Computed values

formula; space group; system; theory; remark; nuclear quadrupole coupling constant of ¹⁷O [MHz]; N↑ − N↓ in the atom's Voronoi cell [electrons]
polar orthorhombic HfO2; #29; nitrogen–strontium complex (NO–SrHf), charge 0, spin 1/2, on the O site with 3 Hf at a mean 2.10 Å, about C1 symmetry, nucleus: O with 1 N at 1.38 Å and 4 Hf at 2.25 to 2.66 Å, 1.38 Å from the atom with the most spin; r²SCAN on HSE06 geometries; the electron may be partly the host's own; -11.8; 0.144